DFT results

Formula  Space group  System  Functional  Remark  Result
zinc-blende ZnS  -  Al_i diffusion, charge state +3  CCSD(T) embedded in RPA+  In r2SCAN a form with the displaced host atom further from the guest, or the host further rearranged, lies up to 0.3 eV below the lowest compact form; this method missed its lab check  migration energy E_m for 3D transport 1.80 eV
BN  -  O migration by the interstitial mechanism, hexagonal, charge -2  r2SCAN  this method missed its lab check  migration barrier in the (0 0 1) plane 0.25 eV
zinc-blende boron monoarsenide  -  Zr_i diffusion, charge state 0  HSE06  -  migration barrier for 3D percolation 2.33 eV
diindium trioxide  Pbcn  O vacancy hopping, ion charge: -2, path: the easiest  HSE06 on a learned potential's paths  -  migration barrier E_m 0.85 eV
β-trisilicon tetranitride  -  O_i diffusion, charge state -2  CCSD(T) embedded in RPA+  this method missed its lab check  E_mig for diffusion along [0 0 1] 0.51 eV
delafossite copper(I) gallium oxide  -  Cu_i diffusion, ion charge: 1, path: the easiest  HSE06 on a learned potential's paths  -  migration barrier E_m 0.12 eV
zinc-blende gallium monoarsenide  -  Ru_i diffusion, charge state +2  RPA+ on HSE06's orbitals  At the highest saddle the closed shell isn't the lowest electronic state; If the spin changes on the way, to 2 unpaired electrons, the barrier in r2SCAN in the smaller cell could be as low as 1.29 eV; If the spin changes on the way, to 4 unpaired electrons, the barrier in r2SCAN in the smaller cell could be as low as 1.36 eV  migration energy E_m for 3D transport 1.69 eV
rutile germanium(IV) oxide  -  S_i diffusion, charge state +2  HSE06  -  migration barrier height along [1 1 0] 2.36 eV